First-principles data

Compound, Space group, Functional, V/N [Å³/atom]
Ta2VN3, "P-62m, No. 189", DFT (PBEsol), 10.7